First-principles data

Within r2SCAN+rVV10, the reaction [C2H5S2]* + Ru(tmm)(CO)3 → [C2H5S2]Ru(tmm)(CO)2* + CO (Ru(tmm)(CO)3 = tricarbonyl(trimethylenemethane)ruthenium) at a full inhibitor layer of 1,2-ethanedithiol (bound by ethanedithiol + NH2* → C2H5S2* + NH3; 3.4 per nm²), less one molecule per cell, on NH2/NH-terminated amorphous Si3N4 (4.3 NH2/nm², 4.3 NH/nm²) (1.16 nm² cell) (remark: an unconfirmed saddle; one patch of a glass that a learned potential made; the reference layer relaxed to a lower form; the slab has a lower form) is found to have a Bader charge of the reacting S atom at the transition state of 0.02 e, a Bader charge of the reacting Ru atom at the transition state of 0.85 e and a Bader charge of the reacting C atom at the transition state of 1.10 e.
Within r2SCAN+rVV10, the reaction [C6H13S]* + MoO2Cl2 → Cl* + [C6H13S]MoO2Cl* at a full inhibitor layer of hexanethiol (bound by HexSH → C6H13S* + ½ H2; 5.9 per nm²) on clean Mo(110) (1.54 nm² cell) (remark: other bonds change too) is found to have a Bader charge of the reacting S atom at the transition state of -0.61 e and a Bader charge of the reacting Cl atom at the transition state of -0.64 e.